| Formula | Space group | Functional | Result |
|---|---|---|---|
| Br3ClKNa2Tl | Pm | HSE03 | CBM effective mass 0.72 mₑ |
| Al2NiRh | Cm | DFT-r2SCAN | density of states within about 0.2 eV of the Fermi energy 0.389 states/eV per atom; avg. Fermi velocity v_F 4.854 10⁵ m/s; Drude plasma energy ħω_p averaged over directions 4.862 eV; bulk resistivity × MFP, directional mean 12.31 10⁻¹⁶ Ω m² |
| S2SnTe2Ti | P3m1 | r2SCAN+D3(BJ) | calculated band-gap energy 0.0 eV |
| CsS2Y | P6_3/mmc | DFT-PBEsol | lowest optical-branch frequency at the BZ center (negative for an imaginary mode) 45.80 cm-1 |